Calculated properties

* TiSnO4 (I41/amd): DFT (r2SCAN) total magnetic moment per atom 0.00 μB per atom
* BaFeF4 (Cmc21): HSEsol total magnetic moment per atom 0.00 μB per atom
* zinc-blende ZnPo: HSEsol total magnetic moment per atom 0.00 μB per atom
* α-Ti (P63/mmc): DFT (r2SCAN) total magnetic moment per atom 0.00 μB per atom
* NaNi4H8 (C2/m): DFT (r2SCAN) total magnetic moment per atom 0.00 μB per atom
* PrCoBN (P4/nmm): DFT (r2SCAN) (remark: 4f moments left out) total magnetic moment per atom 0.00 μB per atom
* Cu2ZnGeTe3S (Cm): r²SCANh total magnetic moment per atom 0.00 μB per atom
* Mg2OS (Pmmn): hybrid DFT (HSE06) total magnetic moment per atom 0.00 μB per atom
* NaScHfO4 (Pmc21): DFT (r2SCAN) total magnetic moment per atom 0.00 μB per atom
* Ca2Rh3Ge (R-3m): DFT (r2SCAN) total magnetic moment per atom 0.00 μB per atom
* YRuO4 (P21/c): DFT (r2SCAN) total magnetic moment per atom 0.00 μB per atom
* Hf5Sn2 (Cmcm): r²SCAN+rVV10 total magnetic moment per atom 0.00 μB per atom
* LuYO2(O2) (P3m1): r²SCAN+rVV10 total magnetic moment per atom 0.00 μB per atom
* BaTa2O6 (Pbam): DFT (r2SCAN) total magnetic moment per atom 0.00 μB per atom
* VPd (P4/mmm): DFT (r2SCAN) total magnetic moment per atom 0.00 μB per atom
* Sr4Nb2O9 (P63/m): r²SCANh total magnetic moment per atom 0.00 μB per atom
* Li6BaPt6 (Immm): DFT (r2SCAN) total magnetic moment per atom 0.00 μB per atom
* Ca2Mg2CuP3 (P63/mmc): r²SCAN+rVV10 total magnetic moment per atom 0.00 μB per atom
* AgAlTe2 (I-42d): B3LYP total magnetic moment per atom 0.00 μB per atom
* TlY2CuS4 (Cmcm): hybrid DFT (HSE06) total magnetic moment per atom 0.00 μB per atom
* ErNiRu (Imma): DFT (r2SCAN) (remark: 4f moments left out) total magnetic moment per atom 0.00 μB per atom
* Bi4As3Se (Pm): r²SCAN+rVV10 total magnetic moment per atom 0.00 μB per atom
* Ba2Bi3 (Immm): r²SCAN+rVV10 total magnetic moment per atom 0.00 μB per atom
* GaSnO2 (R-3m): DFT (r2SCAN) total magnetic moment per atom 0.00 μB per atom